DFT results

tetragonal TaIr2 (I41/amd, tetragonal), (101)-oriented surface, 7.7 Å thick film by GGA-PBEsol → work function 4.6 eV
monoclinic Ba4TeI4 (C2/m, monoclinic), (001)-oriented surface, 10.3 Å thick film by HISS+SOC (remark: doubtful: this k-mesh is coarse for a metal) → work function 2.3 eV
Ti5Au2Al (I4/mmm), (100) surface, 6.0 Å film by r²SCAN → work function 4.1 eV
tetragonal Ca2Au2Zn (P4/mbm, tetragonal), (100)-oriented surface, 7.3 Å thick film by PBEsol+D3 → work function 2.8 eV
RhPd4Ni4, (100) slab, ~8 Å thick, indexed on the ordered crystal's axes, outermost Ni replaced by Au by r²SCAN → work function 5.1 eV
rhombohedral Bi3S4 (R-3m, rhombohedral), 2D sheet, thickness of 2 layers by optB86b-vdW (remark: doubtful) → work function 5.0 eV
rhombohedral PdNiF6 (R-3, rhombohedral), (10-10)-oriented surface, 4.3 Å thick film by r2SCAN+rVV10 → work function 8.3 eV
Mn2AlSi (I4/mmm), (100) surface, 3.7 Å film by HISS → work function 4.2 eV